Calculations on a vacancy of Se next to a vacancy of Se in 2H-WSe2 [P63/mmc] (2H polytype, at the measured lattice, charge 0, atom: Se with 3 W at 2.51 to 2.56 Å, 3.2 Å from the defect) with r2SCAN (remark: the vacancy's electrons may be shared out unevenly) yield a net Bader charge on Se in the ground state of -0.54 e and a Bader charge difference Δq of Se (defective minus pristine crystal) of 0.00 e.